Computed values

According to r2SCAN+rVV10, the reaction O-H* + SnBr4 → O-SnBr3* + HBr (first ligand exchange) on hydroxylated rutile SnO2(110) with 4.7 terminal OH and 4.7 bridging OH per nm² (surface cell area 1.29 nm²) (remark: sensitive to the slab's thickness) has a ΔZPE‡ (transition state minus adsorbed state) of -0.13 eV, a ZPE(TS) − ZPE(separated reactants) of -0.10 eV, a ZPE shift of the initial-state adsorption energy (before reaction) of 0.02 eV and a change in zero-point energy from the separated reactants to the separated products of -0.14 eV.
At the r2SCAN+rVV10 level, the reaction Al(CH3)3(g) + H* → Al(CH3)2* + CH4(g) (exchange with a surface group; the two bonds swap partners) at a surface Si atom on H-capped 4H-SiC(11-20) (1.07 nm² surface cell) shows a zero-point correction to the barrier height measured from the adsorbed reactants of -0.01 eV, a ΔZPE (separated reactants → transition state) of 0.01 eV, a ZPE(adsorbed pre-reaction complex) − ZPE(separated reactants) of 0.03 eV and a ZPE(separated products) − ZPE(separated reactants) of 0.06 eV.
At the r2SCAN+rVV10 level, the etch step PF3(g) → F (on 1 Ga) + PF2 (on 1 P) (PF3 breaking its P-F bond) on clean (110) surface of GaP (surface unit cell of 1.25 nm²) shows a zero-point energy correction to the activation barrier, relative to the adsorbed state of -0.04 eV, a ΔZPE of the transition state relative to the separated reactants of 0.00 eV, a zero-point energy change upon adsorption prior to reaction of 0.04 eV and a ZPVE correction to ΔE_rxn (product relative to separated reactants) of 0.00 eV.
At the r2SCAN+rVV10 level, the reaction O-Co(acac)2* + H2O → O-Co(OH)(acac)* + Hacac (co-reactant's ligand exchange; following O-H* + Co(acac)3 → O-Co(acac)2* + Hacac; the grafted Co is bonded to one O and one OH of the surface) on α-cristobalite SiO2(101) terminated by 4.9 non-geminal single silanol groups per nm² (surface cell area 1.63 nm²) shows a ΔZPE‡ (transition state minus adsorbed state) of -0.06 eV.
At the r2SCAN+rVV10 level, the etch step *TaO + *Cl → TaOCl(g) (the Ta is an adatom, and takes Cl from the terrace) on Ta(110) with 4.9×10¹⁴ cm⁻² Cl adsorbed on the terrace (surface unit cell of 1.23 nm²) (remark: other bonds change too) shows a zero-point-energy contribution to the activation barrier of 0.00 eV.
According to r2SCAN+rVV10, the ligand transfer F* + AlCl(CH3)2 → CH3* + AlFCl(CH3), which hands CH3 to a top In atom (originally bonded to 6 F; already with 2 CH3 in place of as many F) on InF3(01-12) (1.17 nm² cell) (remark: other bonds change too) has a zero-point energy correction to the activation barrier, relative to the adsorbed state of -0.04 eV, a ΔZPE of the transition state relative to the separated reactants of 0.01 eV and a ΔE_ZPE for the reaction, from isolated reactants to isolated products of 0.02 eV.
According to r2SCAN+rVV10, the reaction O-H* + Ti(NMe2)4 → O-Ti(NMe2)3* + HNMe2 (first ligand exchange) on hydroxylated MgO(111), with 13.1 bridging OH per nm² (0.91 nm² surface cell) (remark: crowded by its periodic images) has a zero-point correction to the barrier height measured from the adsorbed reactants of -0.11 eV and a ΔZPE (separated reactants → transition state) of -0.11 eV.
According to r2SCAN+rVV10, the reaction TiCl4 → TiCl3* + Cl* (dissociative adsorption) on bare monoclinic WO3(001) (surface cell area 1.08 nm²) has a ΔZPE‡ (transition state minus adsorbed state) of -0.01 eV, a ZPE(TS) − ZPE(separated reactants) of 0.02 eV, a ZPE shift of the initial-state adsorption energy (before reaction) of 0.03 eV and a ZPE(product) − ZPE(separated reactants) of 0.03 eV.
At the r2SCAN+rVV10 level, the etch step (*N)2(*NH)SiH + HF(g) → (*N)(*NH)SiHF + *NH (HF breaking the Si-N back bond (to *N)) on β-Si3N4 (0001) slab, Si-H coverage 6.0 nm⁻² and NH coverage 6.0 nm⁻² (1.50 nm² supercell) shows a ΔZPE‡ (relative to the adsorbed state) of 0.05 eV, a ΔZPE (separated reactants → TS) of 0.12 eV, a zero-point energy term in the adsorption energy of the pre-reaction complex of 0.08 eV and a ZPE correction to ΔE_rxn (product relative to separated reactants) of 0.12 eV.
At the r2SCAN+rVV10 level, the reaction F* + SiMe3* → SiMe3F (ligand's removal by a reducing agent's fragment; following SiMe3F → SiMe3* + F*; the grafted Si is bonded to three Cu of the surface) on uncovered Cu(111) surface (surface cell area 0.88 nm²) shows a ZPE contribution to the activation energy of -0.02 eV and a zero-point energy correction to the reaction energy to the separated products of 0.02 eV.
According to r2SCAN+rVV10, the reaction GeH3(g) + H* → GeH4(g) (abstraction by a radical) at a surface Ge atom next to Si on H:Si(001)-2×1 (2.36 nm² surface cell) has a zero-point correction to the barrier height measured from the adsorbed reactants of -0.03 eV, a ΔZPE (separated reactants → transition state) of 0.00 eV, a ZPE(adsorbed pre-reaction complex) − ZPE(separated reactants) of 0.03 eV and a ZPE(separated products) − ZPE(separated reactants) of 0.06 eV.
According to r2SCAN+rVV10, the reaction N-GaCl2* + NH3 → N-GaCl(NH2)* + HCl (co-reactant's ligand exchange; following N-H* + GaCl3 → N-GaCl2* + HCl; the grafted Ga is bonded to one N and one NH2 of the surface) on GaN(10-10) with NH2 and H coadsorbed on all surface Ga and N sites, respectively (one per site) (0.99 nm² surface cell) has a zero-point correction to the barrier height measured from the adsorbed reactants of 0.05 eV, a ΔZPE (separated reactants → transition state) of 0.13 eV, a ZPE(adsorbed pre-reaction complex) − ZPE(separated reactants) of 0.08 eV and a ZPE(separated products) − ZPE(separated reactants) of -0.07 eV.
According to r2SCAN+rVV10, the reaction GeH3SiH3(g) + H* → GeH3* + SiH4(g) (exchange with a surface group; the molecule's Ge atom gives one of its own H atoms to the leaving group, and takes the surface's) at a surface Ge atom on hydrogen-terminated Ge(001)-2×1 surface (surface cell area 2.56 nm²) (remark: the saddle covers only part of the step) has a ΔZPE‡ (transition state minus adsorbed state) of -0.05 eV and a ZPE(TS) − ZPE(separated reactants) of -0.02 eV.
At the r2SCAN+rVV10 level, the etch step (*Si)3SiBr + HF(g) → (*Si)2SiBrF + *SiH (HF breaking the Si-Si back bond) on Br-Si(111) surface with each top Si atom singly terminated (1.15 nm² supercell) (remark: other bonds change too) shows a ΔZPE‡ (relative to the adsorbed state) of -0.11 eV and a ΔZPE (separated reactants → TS) of -0.08 eV.
At the r2SCAN+rVV10 level, the reaction O-Sn(iPr)(NMe2)2* + H2O → O-Sn(iPr)(NMe2)(OH)* + HNMe2 (co-reactant's ligand exchange; following O-H* + Sn(iPr)(NMe2)3 → O-Sn(iPr)(NMe2)2* + HNMe2; the grafted Sn is bonded to one O and two OH of the surface) on β-Ga2O3(010), hydroxylated, terminal OH 5.8 nm⁻², bridging OH 5.8 nm⁻² (surface cell area 1.37 nm²) (remark: the reference surface relaxed to a lower form) shows a ΔZPE‡ (transition state minus adsorbed state) of -0.12 eV, a ZPE(TS) − ZPE(separated reactants) of 0.02 eV and a ZPE shift of the initial-state adsorption energy (before reaction) of 0.14 eV.
At the r2SCAN+rVV10 level, the etch step *Cu + *OH + HCl(g) → *Cu-Cl + H2O(g) (HCl turning OH into H2O; once the site has reacted with 1 HCl) on bare Cu2O(111) slab (1.24 nm² supercell) (remark: other bonds change too; the saddle covers only a later part of the step; the surface is metastable, as it has a lower form) shows a ΔZPE‡ (relative to the adsorbed state) of -0.02 eV and a ΔZPE (separated reactants → TS) of -0.01 eV.
According to r2SCAN+rVV10, the etch step *Al + *OH + HF(g) → *Al-F + H2O(g) (HF turning OH into H2O) on amorphous Al2O3 surface with 7.2 OH nm⁻² (surface unit cell of 1.11 nm²) (remark: one patch of a glass that a learned potential made; other bonds change too; the surface is metastable, as it has a lower form) has a zero-point energy correction to the activation barrier, relative to the adsorbed state of 0.00 eV, a ΔZPE of the transition state relative to the separated reactants of 0.12 eV, a zero-point energy change upon adsorption prior to reaction of 0.12 eV and a ΔE_ZPE for the reaction, from isolated reactants to isolated products of 0.12 eV.
At the r2SCAN+rVV10 level, the reaction SiH2(NEt2)2 → SiH2(NEt2)* + NEt2* (dissociative adsorption) on bare monoclinic HfO2(-111) (surface cell area 1.31 nm²) shows a ΔZPE‡ (transition state minus adsorbed state) of -0.03 eV, a ZPE(TS) − ZPE(separated reactants) of 0.00 eV, a ZPE shift of the initial-state adsorption energy (before reaction) of 0.03 eV and a ZPE(product) − ZPE(separated reactants) of 0.01 eV.
According to r2SCAN+rVV10, the reaction AsH2C(CH3)3(g) → AsHC(CH3)3* + H* (dissociative adsorption; AsHC(CH3)3 goes to the In atom and H to the P atom) at two bonded surface atoms (bare In and bare P) on (111)A-oriented InP with a clean 2×2 surface (surface cell area 1.80 nm²) has a ΔZPE‡ (transition state minus adsorbed state) of -0.10 eV, a ZPE(TS) − ZPE(separated reactants) of -0.09 eV, a ZPE shift of the initial-state adsorption energy (before reaction) of 0.01 eV and a ZPE(product) − ZPE(separated reactants) of 0.00 eV.
According to r2SCAN+rVV10, the reaction O-H* + Zr(MeCp)2Me(OMe) → O-Zr(MeCp)2(OMe)* + CH4 (first ligand exchange) on hydroxylated m-ZrO2(-111) slab carrying 4.5 bridging OH groups per square nanometre (1.33 nm² surface cell) has a zero-point correction to the barrier height measured from the adsorbed reactants of -0.14 eV, a ΔZPE (separated reactants → transition state) of -0.11 eV and a ZPE(separated products) − ZPE(separated reactants) of -0.05 eV.
At the r2SCAN+rVV10 level, the reaction H2S → SH* + H* (dissociative adsorption) on adsorbate-free InAs(110) (surface cell area 1.57 nm²) shows a ΔZPE‡ (transition state minus adsorbed state) of -0.03 eV, a ZPE(TS) − ZPE(separated reactants) of 0.03 eV, a ZPE shift of the initial-state adsorption energy (before reaction) of 0.06 eV and a ZPE(product) − ZPE(separated reactants) of 0.04 eV.
At the r2SCAN+rVV10 level, the reaction HCl(g) → Cl* + H* (dissociative adsorption) at the two atoms of one dimer (bare As and bare As) on clean AlAs(001) with a c(4×4)β surface reconstruction (central dimer of the block, 1.28 nm² supercell) shows a zero-point correction to the barrier height measured from the adsorbed reactants of -0.03 eV, a ΔZPE (separated reactants → transition state) of -0.01 eV, a ZPE(adsorbed pre-reaction complex) − ZPE(separated reactants) of 0.02 eV and a ZPVE correction to the reaction energy from separated reactants to the product of 0.04 eV.
At the r2SCAN+rVV10 level, the reaction CH3* + H* → CH4(g) (recombinative desorption) at two bonded surface atoms (Ga-CH3 and As-H) on (110)-oriented GaAs with an otherwise clean surface and +1.5% in-plane biaxial strain (surface cell area 1.39 nm²) shows a ZPE contribution to the activation energy of -0.07 eV and a zero-point energy correction to the reaction energy to the separated products of 0.03 eV.
According to r2SCAN+rVV10, the reaction Al(CH3)2* + H* → AlCH3* + CH4(g) (elimination from an adsorbed fragment; the group's CH3 leaves with the other site's H) at two bonded surface atoms (In-H and N-Al(CH3)2) on otherwise clean InN(10-10) (1.61 nm² cell) (remark: the surface rearranged as it relaxed) has a zero point energy correction to the activation barrier from the path's start of -0.04 eV.
At the r2SCAN+rVV10 level, the reaction W(CO)5* → W(CO)4* + CO* (further dissociation; following W(CO)6 → W(CO)5* + CO*; the grafted W is bonded to four Pt of the surface) on uncovered Pt(111) surface (surface cell area 1.07 nm²) (remark: its electronic state is in doubt) shows a ZPE contribution to the activation energy of 0.00 eV and a zero-point vibrational energy (ZPVE) correction to the reaction energy of 0.02 eV.
According to r2SCAN+rVV10, the reaction H2 → H* + H* (dissociative adsorption) on bare Al(111) (1.10 nm² cell) has a ΔZPE‡ (transition state minus adsorbed state) of -0.07 eV, a ZPE(TS) − ZPE(separated reactants) of -0.04 eV, a ZPE shift of the initial-state adsorption energy (before reaction) of 0.03 eV and a ZPE(product) − ZPE(separated reactants) of 0.03 eV.